Simulation summary

## Fe4TaTiGe2 in P4/mmm
DFT-r2SCAN results
largest local moment: 1.52 μB
saturation magnetization: 0.00 T
absolute DOS spin polarization at EF: 0.00 %
ferromagnetic stabilization energy relative to the lowest competing magnetic order: -88 meV per magnetic atom

## FeZn3O4 in Pmn21
r2SCAN+U results
largest local moment: 3.32 μB
saturation magnetization: 0.00 T
ferromagnetic stabilization energy relative to the lowest competing magnetic order: -1 meV per magnetic atom